[DFT-PBE] ZrPtSi2 in Pmn21, +1.2% biaxial strain in the (010) plane: volume = 16.1 Å³/atom
[PET-OMAD-S+D3(BJ) (machine-learned potential)] CuGaI4 in P2/m (remark: without LO-TO splitting): highest zone-center phonon = 182 cm-1